First-principles data

Task: estimate the rVV10 result for a 2D sheet of ordered W0.4Mo0.6S0.8Se1.2 (space group Cm, monoclinic) (number of layers: 1).
Answer: ionisation energy 5.57 eV

Q: What does DFT (PBEsol) give for Ti2Co3Ir (space group Pmn2_1, orthorhombic)?
A: The V/N is 12.3 Å³ per atom.